Computed values

compound & case & functional & remark & result \\
\hline
AlN(0001), with NH2 on three in four of the top Al atoms and NH3 on the rest, carrying the product of N-H* + Ru(EtCp)(dmpd) → N-Ru(EtCp)* + Hdmpd & reaction Ru(EtCp)* + H2 → RuH* + EtCpH, in-plane cell area 1.00 nm², pressure of the gas 10 Pa & transition-state theory on optB88-vdW//r2SCAN+rVV10 & not checked against measurements; a lower path may exist; a structure isn't fully relaxed; the polar slab has an unscreened field; the precursor's own reaction is doubtful; the product can fall back, so it assumes a further step that takes 1 s; the saddle covers only part of the step; the saddle may be that of another motion & log10 of the net rate per site in s⁻¹ at 150 °C, ignoring competing reactions -22.5; log10 of the net rate per site in s⁻¹ at 250 °C, ignoring competing reactions -20.2; log10 of the net rate per site in s⁻¹ at 350 °C, ignoring competing reactions -17.9; log10 of the net rate per site in s⁻¹ at 450 °C, ignoring competing reactions -14.5 \\
TiN (100), bare & reaction ZrCp(NMe2)3 → Zr(NMe2)3* + C5H5* (ZrCp(NMe2)3 = (cyclopentadienyl)tris(dimethylamido)zirconium), 1.16 nm² surface unit cell & rev-vdW-DF2//r2SCAN+rVV10 & r2SCAN+rVV10 missed its lab check on barriers; crowded by its periodic images; from a constrained structure, not a true saddle & activation energy from the adsorbed state 1.10 eV \\
amorphous Al2O3 with 7.2 OH per nm² & reaction C5H7O2* + H2O → Hacac + OH* at a full inhibitor layer of acetylacetone (enol) (bound by Hacac + OH* → C5H7O2* + H2O; 3.6 per nm²), 1.11 nm² cell & HSE06-D3(BJ)//r2SCAN+rVV10 & r2SCAN+rVV10 missed its lab check on layers' densities and losses; one patch of a glass that a learned potential made; the gaseous product is hardly bound there; the slab has a lower form & final-state energy with products adsorbed, relative to reactants at infinite separation 0.52 eV \\
HfO2 (amorphous, 6.7 surface F per nm²) & reaction MoO2Cl2 → MoO2Cl* + Cl* at a full inhibitor layer of (dimethylamino)trimethylsilane (bound by SiMe3(NMe2) + F* → C2H6N* + SiC3H9F; 2.5 per nm²), 1.19 nm² surface unit cell & ωB97M-V//r2SCAN+rVV10 & not checked against measurements; one patch of a glass that a learned potential made; the slab has a lower form & final-state energy with products adsorbed, relative to reactants at infinite separation -1.33 eV \\
bare Cu(111) & reaction Mn(EtCp)2 → Mn(EtCp)* + EtCp* (Mn(EtCp)2 = bis(ethylcyclopentadienyl)manganese), 0.88 nm² cell & optB88-vdW//r2SCAN+rVV10 & not checked against measurements; the gas's spin state is unsure & final-state energy with products adsorbed, relative to reactants at infinite separation -2.31 eV \\
amorphous Si3N4 with 4.3 NH2 and 4.3 NH per nm², carrying the product of N-H* + Ru(dmpd)2 → N-Ru(dmpd)* + Hdmpd & H2 adsorbed, in-plane cell area 1.16 nm², pressure of the gas 10 Pa & transition-state theory on rev-vdW-DF2//r2SCAN+rVV10 & not checked against measurements; one patch of a glass that a learned potential made; the precursor's own reaction is doubtful; the slab has a lower form & log₁₀ of the equilibrium fractional surface coverage of the undissociated molecule at 250 °C, reactions excluded -10.5 \\
bare Ru(0001) & reaction C7H15F3NSi* → CH2* + C6H13F3NSi* at a full inhibitor layer of (dimethylamino)dimethyl(3,3,3-trifluoropropyl)silane (bound by SiMe2(C2H4CF3)(NMe2) → SiC7H15NF3* + ½ H2; 1.9 per nm²), 1.57 nm² cell & RPBE//r2SCAN+rVV10 & r2SCAN+rVV10 missed its lab check on layers' densities and losses & activation energy 0.44 eV \\
dried a-SiO2 with strained, exposed Si sites and 1.4 free OH/nm² & reaction O-H* + Hf(MeCp)2Me(OMe) → O-Hf(MeCp)2(OMe)* + CH4 (Hf(MeCp)2Me(OMe) = methoxo(methyl)bis(methylcyclopentadienyl)hafnium), in-plane cell area 1.45 nm², pressure of the gas 10 Pa & transition-state theory on optB88-vdW//r2SCAN+rVV10 & r2SCAN+rVV10 missed its lab check on sticking probabilities; one patch of a glass that a learned potential made; the slab has a lower form; with estimated vibrations & base-10 logarithm of the unimolecular rate constant from the adsorbed state in s⁻¹ at 250 °C -2.6 \\
bare W(110) slab & reaction Hf(NEtMe)4 → Hf(NEtMe)3* + NEtMe* (Hf(NEtMe)4 = tetrakis(ethylmethylamido)hafnium) at a full inhibitor layer of butanethiol (bound by BuSH → C4H9S* + ½ H2; 6.1 per nm²), in-plane cell area 1.48 nm², pressure of the gas 10 Pa & transition-state theory on r2SCAN+rVV10 & not checked against measurements; a surface atom is drawn up, over an unknown barrier; from a constrained structure, not a true saddle; with estimated vibrations & log10 of the first-order pre-exponential factor for reaction of the adsorbed species in s⁻¹ at 250 °C 9.6; base-10 logarithm of the unimolecular rate constant from the adsorbed state in s⁻¹ at 250 °C -88.7 \\
disordered RuO2 layer on Ru(0001), with 3.8 OH per nm² (a model of ruthenium's native oxide) & reaction O-H* + HfCpCl3 → O-HfCl3* + CpH (HfCpCl3 = trichloro(cyclopentadienyl)hafnium), 1.57 nm² cell, gas at 10 Pa & transition-state theory on rev-vdW-DF2//r2SCAN+rVV10 & this method missed its lab check on sticking probabilities; a structure isn't fully relaxed; includes a change of the surface's moments; its electronic state is in doubt; one patch of a glass that a learned potential made & log10 of the net rate per site in s⁻¹ at 150 °C, ignoring competing reactions 2.8; log10 of the net rate per site in s⁻¹ at 250 °C, ignoring competing reactions 3.8; log10 of the net rate per site in s⁻¹ at 350 °C, ignoring competing reactions 3.2; log10 of the net rate per site in s⁻¹ at 450 °C, ignoring competing reactions 2.6 \\
amorphous WO3 with 4.1 OH/nm² (model of the native oxide on W) & HfCl4 adsorbed on a full inhibitor layer of trimethoxy(propyl)silane (bound by Si(nPr)(OMe)3 + H* → SiC5H13O2* + CH4O; 2.0 per nm²), less one molecule per cell,, 1.46 nm² surface unit cell & transition-state theory on rev-vdW-DF2//r2SCAN+rVV10 & not checked against measurements; one patch of a glass that a learned potential made; with estimated vibrations & activation energy for molecular desorption from the Arrhenius equation at 250 °C 1.31 eV; log10(k_des/s⁻¹) for molecular desorption at 150 °C 2.2; log10(k_des/s⁻¹) for molecular desorption at 250 °C 5.2; log10(k_des/s⁻¹) for molecular desorption at 350 °C 7.2 \\
bare Mo(110) slab & MoCl5 adsorbed on a full inhibitor layer of phenylphosphonic acid (bound by PhPO3H2 → PC6H6O3* + ½ H2; 2.0 per nm²), less one molecule per cell,, 1.54 nm² surface unit cell & transition-state theory on r2SCAN+rVV10 & not checked against measurements; with estimated vibrations & activation energy for molecular desorption from the Arrhenius equation at 400 °C 7.12 eV; log10 of the pre-exponential for desorption of the adsorbed molecule without reaction, in s⁻¹, at 400 °C 18.1; log10(k_des/s⁻¹) for molecular desorption at 250 °C -50.5; log10(k_des/s⁻¹) for molecular desorption at 400 °C -35.2; log10(k_des/s⁻¹) for molecular desorption at 550 °C -25.5 \\